Computed values

## gas-phase reaction [LiMe]2 → 2 LiMe
ωB97M-V//PBE0-D3(BJ) results
reaction Gibbs energy, Δ_rG, at T = 700 K and p = 1 bar: 98 kJ mol⁻¹